{"formula": "TlAuSe", "sg": "Cmme, No. 67", "xc": "r2SCAN+rVV10", "atomic volume [Å³/atom]": 27.7}